- amorphous-phase InGaZnO<sub>4</sub>, Ga atom (bonded to 4 O; 2.87 Å from the defect) at an O vacancy (charge +2; the missing O was bonded to 1 Ga and 2 Zn; nearest metals Zn at 2.0 Å, Zn at 2.0 Å, Ga at 2.6 Å, Ga at 2.9 Å and In at 3.7 Å): DFT-r2SCAN (remark: such values missed their lab check; a learned potential made the glass; includes a lasting rearrangement of the glass) ⁷¹Ga QCC (C_Q) -25.6 MHz, asymmetry parameter of the nuclear quadrupole interaction 0.64